Simulation summary

crystal	space group	system	functional	remark	result
zinc-blende CdTe	F-43m	vacancy of Cd next to a vacancy of Cd, charge -2	DFT-r2SCAN	-	Cd Bader charge (one atom, 7.4 Å from the defect center) 0.57 e
Zr	P6_3/mmc	vacancy-mediated migration of potassium, on Zr's site, paired with a vacancy of Zr	DFT-r2SCAN	not checked against measurements	migration energy for three-dimensional diffusion 1.05 eV; E_saddle,max (solute hops) − E_min (solute–vacancy pair) 1.05 eV; impurity–vacancy binding energy (positive if attractive) 0.68 eV